Computed values

With rev-vdW-DF2, we obtain for the reaction O3* → O2* + O* on Ru(0001) precovered with 2.9 PF3 per nm² (1.02 nm² cell) (remark: this method missed its lab check on clean surfaces' barriers; no saddle was found on the path) an energy of the proposed path's top relative to the gas-phase reactant of -0.08 eV.
With r2SCAN+rVV10//rev-vdW-DF2, we obtain for the loss of one O atom from adsorbed HCOOH to the Mo(110) surface, leaving CHOH* and O*, at a CO precoverage of 7.1 per nm² (slab cell with a surface area of 1.12 nm²) (remark: the same calculation in rev-vdW-DF2 missed its lab check on clean surfaces' barriers; the barrier may be far too high, as the top wasn't joined to the reactant; any barrier to entering the layer is left out; no saddle, as the path falls straight to the products) an energy of the proposed path's top relative to the gas-phase reactant of -1.27 eV.